Crystal, Space group, Method, Result
potassium hexachloroniobate(V), "F-43m, #216", HSE06, calculated E_gap 3.15 eV
SrEr2O4, Pnma, r²SCAN, "κ_L along the highest-κ direction at 300 K (r2SCAN, BTE) 9.27 W/m-K; increase in κ_L from natural abundance to isotopically pure at 300 K in r2SCAN 0.57 %"
Mg3Ni2O6, C2/m, r²SCAN, density 4.56 g/cm^3; decomposition energy (negative if stable) 156 meV atom⁻¹; crystal binding energy relative to isolated atoms 4.84 eV atom⁻¹
AgHgSF, Pmma, "r2SCAN with the gap of HSE06, with independent particles", maximum principal index of refraction at λ = 1550 nm 2.39
hexagonal diplatinum silicide, -, r²SCAN, magnetization M 0.00 μB/atom
Sc3Cu4Si4, "Immm, #71", r²SCAN, formation energy per atom -0.65 eV atom⁻¹
ZnGaAsS, "R3m, #160", HSE06, calculated lowest direct bandgap 1.84 eV; calculated fundamental gap including spin–orbit effects 1.73 eV; density 4.66 g/cm^3; decomposition energy (negative if stable) 39 meV atom⁻¹
orthorhombic perovskite bismuth indate, "Pna21, #33", r²SCAN, "a-axis lattice thermal conductivity at 300 K (r2SCAN, phonon BTE) 3.36 W/m-K; phonon thermal conductivity along b at 300 K from r²SCAN Boltzmann transport calculations 2.97 W/m-K; lattice thermal conductivity along the c axis at 300 K (BTE, r2SCAN) 2.85 W/m-K; thermal-conductivity-weighted median phonon mean free path at 300 K from r2SCAN BTE calculations 46.6 nm; directionally averaged lattice thermal conductivity κ_l at 300 K for a monoisotopic composition (Peierls–Boltzmann equation, r2SCAN) 3.06 W/m-K; four-phonon contribution to the total scattering rate of heat-carrying phonons at 300 K (BTE, r2SCAN) 12.3 %"